Computed values

Calculations on SrNi2Sn2 (I4/mmm) with PBEsol (remark: without LO-TO splitting) yield a top optical phonon of 230 cm-1.